Computed values

- aluminum-doped cubic-phase ZnS (F-43m) (Al on 3.12% of Zn sites, 8.0×10²⁰ Al atoms per cm³), periodically repeated neutral dopants, lattice constants fixed at the undoped r2SCAN values, no SOC: TASK on r2SCAN geometries (remark: not checked against measurements) number of delocalised electrons contributed per dopant 1